DFT results

Within r²SCAN, a Sn substitutional on Zr in monoclinic ScHfZr2N (scandium hafnium zirconium nitride) (No. 10) (1/12 substitution) is found to have a unit cell dimension a of 4.397 Å, a b lattice parameter of 4.598 Å, a c-axis lattice parameter of 4.683 Å, a mean distance between the dopant and its 2 nearest neighbours of 2.553 Å and a relative change in volume per atom of 0.569 %.

A vanadium substitutional on Cd (site 2 of 2) in monoclinic MgCd2Hg2Te5 (magnesium cadmium mercury telluride) (No. 8) (1/6 substitution) was studied in r²SCAN, where its unit cell dimension a equals 15.24 Å, its b lattice parameter equals 4.670 Å, its c-axis lattice parameter equals 11.26 Å, its mean distance between the dopant and its 4 nearest neighbours equals 2.744 Å and its relative change in volume per atom equals -0.775 %.